Calculated properties

At the RPBE at r2SCAN's lattice level, an antimony–sulfur defect pair (Sb_{Si}–S_{Si}) in c-elemental silicon (charge +1, C3v symmetry, atom: the defect's S, with 3 Si as neighbours) shows an Einstein wavenumber ν̃_E in the stiffest direction with the remaining atoms held fixed (supercell of 64 sites, one k-point) of 298 1/cm. At the binary-encounter-Bethe (BEB) theory on G0W0 levels//ωB97X-D3(BJ) level, gaseous WF5(OSiMe3) (name: pentafluoro(trimethylsiloxo)tungsten) (remark: not checked against measurements) shows a Maxwellian-averaged ionization rate coefficient at an electron temperature of 2 eV of 1.5e-16 m³/s, a Maxwellian-averaged ionization rate coefficient at an electron temperature of 3 eV of 1.9e-15 m³/s, a Maxwellian-averaged ionization rate coefficient at an electron temperature of 5 eV of 1.8e-14 m³/s and a Maxwellian-averaged ionization rate coefficient at an electron temperature of 10 eV of 1.2e-13 m³/s. At the harmonic transition-state theory on r2SCAN+rVV10//rev-vdW-DF2 level, the reaction Ru(PhEt)* → Ru* + PhEt* on Ru(10-15) (PhEt: ethylbenzene) (remark: the same calculation in rev-vdW-DF2 missed its lab check on barriers; an adsorbate's ring lies on the surface, and has nearly left its metal; the barrier may be too low, as DFT didn't follow the whole path) shows a log₁₀ of the forward rate constant kf (s⁻¹) at 200 °C of 1.7, a log₁₀ of the forward rate constant kf (s⁻¹) at 300 °C of 3.6 and a log₁₀ of the forward rate constant kf (s⁻¹) at 400 °C of 5.0. At the r2SCAN with HSE06 band edges level, gallium-site ruthenium in luzonite AlGa3As4 (P-43m, cubic) (ordered phase of the alloy) (remark: a charge may not be stable) shows a lowest stable defect charge state of -2 e.